DFT-PBEsol predicts that the band of the bend of OH bonded to Si (mixed with the Si-O stretch of OH bonded to Si; 3 modes per cell) at the reacting site after the step O-H* + HfBr4 → O-HfBr3* + HBr on Q³ α-cristobalite SiO2(101) surface (4.9 SiOH nm⁻²) (simulation cell of 1.6 nm²) (remark: such values missed their lab check in r2SCAN+rVV10; the product may have lower forms; less sure, as it couples to atoms that were held) has an intensity-weighted mean harmonic frequency of 860 cm⁻¹. rev-vdW-DF2 predicts that the band of the symmetric Ge-H stretch of GeH2 bonded to Ge (one mode per cell) at the reacting site after the step Ge2H6(g) → Ge2H5* + H* (at neighbouring atoms of two dimers in one row (bare Si and bare Si)) on clean 2×1-reconstructed Si(001) surface (simulation cell of 2.4 nm²) (remark: the product may have lower forms) has a wave number (harmonic) of 2052 cm⁻¹.